Computed values

Compound  Symmetry  Method  Formation energy from the elements [eV atom⁻¹]
BaNb10SiO19  P63  DFT-r2SCAN  -2.8
monoclinic AuNaSe2  P21/c  DFT-r2SCAN  -0.6
Sr4Pb3SnTe8  R-3m  r2SCAN+rVV10  -1.2
Ca2NiCuP2  P-6m2  DFT-r2SCAN  -1.0
CaNiNpO6  C2/c  r2SCAN+U  -2.3
Li2Fe2Br7  Pc  r2SCAN+U+rVV10  -1.0
tetragonal Br7Cs3Pb2  I4/mmm  r2SCAN+rVV10  -1.6
monoclinic Br2ClLa  P21/m  r2SCAN+rVV10  -2.5